With r2SCAN+rVV10, we obtain for monoclinic C<sub>7</sub>H<sub>6</sub>ClNS in #14 an average QTAIM charge of C of 0.05 e, an average QTAIM charge of H of 0.21 e, an average QTAIM charge of N of -1.30 e, an average QTAIM charge of S of -0.06 e and an average QTAIM charge of Cl of -0.24 e.
Calculations on C10H8AuCl2N3O3 in C2/c with r2SCAN+rVV10 yield an average QTAIM charge of Au of 1.00 e, an average QTAIM charge of C of 0.20 e, an average QTAIM charge of O of -0.58 e, an average QTAIM charge of N of -0.54 e, an average QTAIM charge of H of 0.15 e and an average QTAIM charge of Cl of -0.41 e.
With r2SCAN, we obtain for triclinic Au<sub>2</sub>InGa<sub>3</sub> in #2 an average QTAIM charge of Au of -0.95 e, an average QTAIM charge of In of 0.61 e and an average QTAIM charge of Ga of 0.43 e.
Calculations on orthorhombic Sr<sub>3</sub>MgGa<sub>3</sub> in #63 with r2SCAN yield an average QTAIM charge of Sr of 1.28 e, an average QTAIM charge of Mg of 0.99 e and an average QTAIM charge of Ga of -1.61 e.
With r2SCAN, we obtain for orthorhombic Eu<sub>3</sub>SiO<sub>6</sub> in #36 an average QTAIM charge of Eu of 1.94 e, an average QTAIM charge of Si of 3.29 e and an average QTAIM charge of O of -1.52 e.
Calculations on cubic Zr<sub>2</sub>FeCu in #225 with r2SCAN yield an average QTAIM charge of Zr of 1.26 e, an average QTAIM charge of Fe of -1.36 e and an average QTAIM charge of Cu of -1.16 e.
With r2SCAN+rVV10, we obtain for monoclinic As<sub>5</sub>Te<sub>7</sub>I in #8 an average QTAIM charge of As of 0.18 e, an average QTAIM charge of Te of -0.10 e and an average QTAIM charge of I of -0.20 e.
Calculations on orthorhombic cesium tellurate in #62 with r2SCAN yield an average QTAIM charge of Cs of 0.90 e, an average QTAIM charge of Te of 3.09 e and an average QTAIM charge of O of -1.22 e.
With r2SCAN+U, we obtain for rhombohedral Cs<sub>2</sub>Cu<sub>3</sub>MnF<sub>12</sub> in #166 an average QTAIM charge of Cs of 0.95 e, an average QTAIM charge of Cu of 1.46 e, an average QTAIM charge of Mn of 2.26 e and an average QTAIM charge of F of -0.71 e.
Calculations on monoclinic In<sub>2</sub>SiSeS<sub>2</sub> in #12 with r2SCAN+rVV10 yield an average QTAIM charge of In of 0.66 e, an average QTAIM charge of Si of 2.55 e, an average QTAIM charge of Se of -1.15 e and an average QTAIM charge of S of -1.36 e.
Calculations on monoclinic Ba<sub>3</sub>Fe<sub>10</sub>SnO<sub>20</sub> in #12 with r2SCAN+U yield an average QTAIM charge of Ba of 1.66 e, an average QTAIM charge of Fe of 1.83 e, an average QTAIM charge of Sn of 2.55 e and an average QTAIM charge of O of -1.29 e.
Calculations on rhombohedral CaIn<sub>2</sub>TiO<sub>6</sub> in #146 with r2SCAN yield an average QTAIM charge of Ca of 1.59 e, an average QTAIM charge of In of 1.95 e, an average QTAIM charge of Ti of 2.35 e and an average QTAIM charge of O of -1.31 e.
With r2SCAN, we obtain for YMn2GaC in Cmcm an average QTAIM charge of Y of 1.80 e, an average QTAIM charge of Mn of 0.34 e, an average QTAIM charge of Ga of -0.85 e and an average QTAIM charge of C of -1.64 e.
With r2SCAN, we obtain for monoclinic HfTi<sub>2</sub>Ni<sub>3</sub>PdAs<sub>4</sub> in #6 an average QTAIM charge of Hf of 1.65 e, an average QTAIM charge of Ti of 1.45 e, an average QTAIM charge of Ni of -0.15 e, an average QTAIM charge of Pd of -0.62 e and an average QTAIM charge of As of -0.87 e.
With r2SCAN, we obtain for Na2Al(CO3)(PO4) in P21/m an average QTAIM charge of Na of 0.90 e, an average QTAIM charge of Al of 2.61 e, an average QTAIM charge of C of 2.38 e, an average QTAIM charge of P of 3.90 e and an average QTAIM charge of O of -1.53 e.
Calculations on NiCu2Al3 in Cmmm with r2SCAN yield an average QTAIM charge of Ni of -2.08 e, an average QTAIM charge of Cu of -1.13 e and an average QTAIM charge of Al of 1.45 e.
With r2SCAN, we obtain for GdCuAl in P-62m an average QTAIM charge of Gd of 1.35 e, an average QTAIM charge of Cu of -1.57 e and an average QTAIM charge of Al of 0.22 e.
With r2SCAN, we obtain for monoclinic Na<sub>2</sub>Cl<sub>3</sub>F<sub>6</sub> in #15 an average QTAIM charge of Na of 0.92 e, an average QTAIM charge of Cl of 0.53 e and an average QTAIM charge of F of -0.57 e.
With r2SCAN+rVV10, we obtain for triclinic GaSe<sub>2</sub> in #1 an average QTAIM charge of Ga of 1.07 e and an average QTAIM charge of Se of -0.54 e.
Calculations on Ti5PdZn6 in Immm with r2SCAN yield an average QTAIM charge of Ti of 1.02 e, an average QTAIM charge of Pd of -0.87 e and an average QTAIM charge of Zn of -0.70 e.
With r2SCAN, we obtain for cubic Fr<sub>2</sub>NaTlF<sub>6</sub> in #225 an average QTAIM charge of Fr of 0.94 e, an average QTAIM charge of Na of 0.91 e, an average QTAIM charge of Tl of 1.89 e and an average QTAIM charge of F of -0.78 e.
Calculations on monoclinic CuAu<sub>6</sub>Al<sub>3</sub> in #11 with r2SCAN yield an average QTAIM charge of Cu of 0.17 e, an average QTAIM charge of Au of -0.97 e and an average QTAIM charge of Al of 1.89 e.
With r2SCAN+U, we obtain for monoclinic Cu<sub>2</sub>Fe<sub>2</sub>Ge<sub>4</sub>O<sub>13</sub> in #11 an average QTAIM charge of Cu of 1.26 e, an average QTAIM charge of Fe of 1.99 e, an average QTAIM charge of Ge of 2.49 e and an average QTAIM charge of O of -1.27 e.
With r2SCAN+U, we obtain for Mn3TiP6Te2O24 in R3 an average QTAIM charge of Mn of 1.62 e, an average QTAIM charge of Ti of 2.51 e, an average QTAIM charge of P of 3.87 e, an average QTAIM charge of Te of 2.51 e and an average QTAIM charge of O of -1.48 e.
Calculations on HfPt7Ge2 in I4/mmm with r2SCAN yield an average QTAIM charge of Hf of 2.03 e, an average QTAIM charge of Pt of -0.52 e and an average QTAIM charge of Ge of 0.81 e.
With r2SCAN, we obtain for Sc3PtAu2 in P4/mmm an average QTAIM charge of Sc of 1.67 e, an average QTAIM charge of Pt of -1.81 e and an average QTAIM charge of Au of -1.60 e.
Calculations on orthorhombic Ba<sub>4</sub>AgTe<sub>3</sub> in #47 with r2SCAN+rVV10 yield an average QTAIM charge of Ag of -1.08 e, an average QTAIM charge of Ba of 1.35 e and an average QTAIM charge of Te of -1.44 e.
Calculations on BaSn2O3 in Cmcm with r2SCAN yield an average QTAIM charge of Ba of 1.60 e, an average QTAIM charge of Sn of 1.26 e and an average QTAIM charge of O of -1.37 e.
With r2SCAN+rVV10, we obtain for orthorhombic NaMgIn<sub>2</sub>Br<sub>5</sub> in #36 an average QTAIM charge of Na of 0.86 e, an average QTAIM charge of Mg of 1.72 e, an average QTAIM charge of In of 0.74 e and an average QTAIM charge of Br of -0.81 e.
With r2SCAN, we obtain for monoclinic Ca<sub>2</sub>YScS<sub>4</sub> in #10 an average QTAIM charge of Ca of 1.44 e, an average QTAIM charge of Y of 1.83 e, an average QTAIM charge of Sc of 1.68 e and an average QTAIM charge of S of -1.59 e.
With r2SCAN, we obtain for orthorhombic NbW<sub>5</sub>Mo<sub>6</sub> in #71 an average QTAIM charge of Nb of 0.77 e, an average QTAIM charge of W of -0.11 e and an average QTAIM charge of Mo of -0.03 e.
Calculations on tetragonal YPtAl<sub>3</sub> in #107 with r2SCAN yield an average QTAIM charge of Y of 1.70 e, an average QTAIM charge of Pt of -3.76 e and an average QTAIM charge of Al of 0.69 e.